α-cristobalite SiO₂(101) with a single-silanol density of 4.9 nm⁻², band of the Hf-O stretch of O bonded to C and Hf (the lower in wavenumber of 2 such; one mode per cell) at the reacting site after the step O-H* + Hf(OEt)4 → O-Hf(OEt)3* + EtOH, cell area 1.6 nm² / PBEsol (remark: not checked against measurements; the product may have lower forms; rough, from few k-points) / infrared intensity (per cell, summed over both in-plane directions): 58 km/mol
Si(100)-(2×1)-H phase with all dimers doubly occupied as H–Si–Si–H, band of the bend of CH bonded to two C and Hf (the 6th highest in wavenumber of 6 such; 2 modes per cell) at the reacting site after the step Si-H* + Hf(MeCp)2Me(OMe) → Si-Hf(MeCp)2(OMe)* + CH4, cell area 1.2 nm² / rev-vdW-DF2 (remark: not checked against measurements; the product may have lower forms) / infrared intensity (per cell, field normal to the surface): 7.4 km/mol
amorphous InGaZnO₄ with a surface OH density of 6.9 nm⁻², band of the skeletal bend at SiH2 bonded to N and O (mixed with the skeletal bend at C bonded to three C and N; rock of CH3 bonded to C; one mode per cell) at the reacting site before the step O-SiH2(NHtBu)* + H2O → O-SiH2(OH)* + tBuNH2 (earlier: SiH2(NHtBu)2 binds at O-H and loses NHtBu as tBuNH2), cell area 1.2 nm² / r²SCAN+rVV10 (remark: not checked against measurements; one small patch, and a learned potential made the glass) / infrared intensity (per cell, field normal to the surface): 1.5 km/mol
β-Si₃N₄(0001) with 6.0 NH₂/nm² and 6.0 NH/nm², band of the Si-N stretch of NH2 bonded to Hf and Si (4 modes per cell) at the reacting site before the step N-H* + N-HfCl3* → (N)2HfCl2* + HCl (earlier: HfCl4 binds at N-H and loses Cl as HCl), cell area 1.5 nm² / r²SCAN+rVV10 (remark: not checked against measurements) / infrared intensity (per cell, field normal to the surface): 180 km/mol
bare Mo(110), band of the antisymmetric N-H stretch of NH2 bonded to two Mo (one mode per cell) at the reacting site before the step NH2* → NH* + H* (earlier: NH2 is adsorbed alone), 1.1 nm² cell / r²SCAN+rVV10 (remark: not checked against measurements) / infrared intensity (per cell, field normal to the surface): 0.0 km/mol